Calculated properties

compound	symmetry	functional	result
CuMnO2	C2/m	r²SCAN+U	MFP above which phonons contribute half of κ_L at 300 K from the Boltzmann transport equation with r²SCAN+U 64.7 nm; four-phonon scattering fraction for heat-carrying modes at 300 K from the Boltzmann transport equation with r2SCAN+U 15.0 %
Mg2Ti3O8	P63mc	r²SCAN+U	MFP above which phonons contribute half of κ_L at 300 K from the Boltzmann transport equation with r²SCAN+U 14.5 nm; directionally averaged isotopically pure lattice thermal conductivity κ_lat at 300 K from the Boltzmann transport equation with r²SCAN+U 5.04 W/mK; four-phonon scattering fraction for heat-carrying modes at 300 K from the Boltzmann transport equation with r2SCAN+U 10.2 %; increase in κ_L for isotopically pure versus natural material at 300 K in r2SCAN+U 0.77 %
WFe2O6	P42/mnm, #136	r²SCAN+U	MFP above which phonons contribute half of κ_L at 300 K from the Boltzmann transport equation with r²SCAN+U 27.6 nm; four-phonon scattering fraction for heat-carrying modes at 300 K from the Boltzmann transport equation with r2SCAN+U 10.1 %; r2SCAN+U lattice thermal conductivity at 300 K for a grain size of 50 nm, normalized to the bulk value 58.9 %
double perovskite TiMnLa2O6	-	r²SCAN+U	MFP above which phonons contribute half of κ_L at 300 K from the Boltzmann transport equation with r²SCAN+U 43.3 nm; four-phonon scattering fraction for heat-carrying modes at 300 K from the Boltzmann transport equation with r2SCAN+U 5.8 %